DFT results

According to PET-OMAD-S (machine-learned potential), Mg3SiGe (space group Pmc21) has a formation energy of -0.11 eV per atom.
According to DFT (r2SCAN), the (100) surface of potassium cadmium chloride K₂CdCl₄ (space group C2/m, No. 12) (22.9 Å film) has an ionization potential of 6.40 eV.
According to r2SCAN+D3(BJ)-ATM, a sheet of Mo2Se3Te (remark: doubtful) has an electron affinity of 4.18 eV.
At the SevenNet-0+D3(BJ) (machine-learned potential) level, beta-Mg₂P₂O₇ (space group C2/m, No. 12) shows a bulk modulus of 118 GPa.
According to SevenNet-l3i5 (machine-learned potential), a neutral V-on-Ge antisite in V6WGe (space group Pm-3) (32-atom cell, from the pure elements) has a formation energy of 1.41 eV.
At the r2SCAN+rVV10 level, intermetallic Mn₂Fe₄Co (space group R3m, No. 160) shows a net magnetic moment of 2.90 μB per atom.
At the PBEsol+D3(BJ) level, Rb₂GeClBr₃ (space group Immm, No. 71) shows a formation energy of -1.56 eV per atom.
At the TM level, a neutral C interstitial in TaMo3Ge4Si4 (space group Pm) (24-atom cell) shows a density of states within about 0.4 eV of the Fermi level of 0.174 states/eV per atom.